Simulation summary

intermetallic Fe<sub>5</sub>Pt<sub>4</sub>Co (P4/mmm, tetragonal)
functional: PET-OMat-S (machine-learned potential)
formation energy per atom: -0.18 eV atom⁻¹

CaNi2Sb2O4Se2 (I4/mmm)
functional: OFR2
average DOS within approximately ±0.4 eV of the Fermi level: 0.486 states/eV per atom

AlAs<sub>4</sub>Ga<sub>5</sub>N<sub>2</sub> (Cm, monoclinic)
functional: PET-OMAD-S (machine-learned potential)
remark: without LO-TO splitting
highest phonon wavenumber at q = 0 (without LO–TO splitting): 538 cm⁻¹

Al3InN4 (Pm-3m)
functional: r2SCAN
calculated bandgap energy: 2.72 eV

ZrB<sub>12</sub> (zirconium dodecaboride) (Fm-3m, cubic), (111) plane strained biaxially by +1.2%
functional: HSE06
min. optical phonon freq. at Γ (imag. as negative): 193.7 cm⁻¹

GaAl4B3Sb8 (Cm)
functional: SevenNet-0 (machine-learned potential)
cell volume per atom: 24.8 Å³ per atom

X2-Y2SiO5 (C2/c), -1% biaxial strain in the (001) plane
functional: r2SCAN
electron effective mass m*: 0.60 m_e

Mg<sub>4</sub>SSe<sub>2</sub>Te (C222, orthorhombic), P-4m2 site ordering
functional: HSE06
calculated bandgap energy: 2.81 eV